We ran B3LYP-D4/C-PCM with no outer waters on aqueous [Pd(C10H12N2O8)]²⁻ (square planar, singlet, ligand bound by 2 amine N and 2 carboxyl O; ligand, in any protonation state: ethylenediaminetetraacetate) and found that its vibrational zero-point energy is 625.3 kJ mol⁻¹ and its palladium coordination number (CN) is 4.
We ran B3LYP-D4/C-PCM with no outer waters on [TeOF4]2- in aqueous media (square-pyramidal, 2S+1 = 1) and found that its vibrational zero-point energy is 20.3 kJ mol⁻¹ and its tellurium coordination number (CN) is 5.